First-principles data

Crystal & Symmetry & System & Method & Calculated widest gap in the density of states around E_F [eV] & Calculated gap between the highest occupied and lowest unoccupied levels [eV] & net spin magnetization integrated over the cell [Bohr magnetons] & Maximum site-projected spin moment [Bohr magnetons] \\
\hline
SiC2N4 & Pn-3m, cubic & Pt substituting for Si (Pt_Si), 1-in-8 replacement & HSE & 2.997 & 0.705 & 4 & 1.832 \\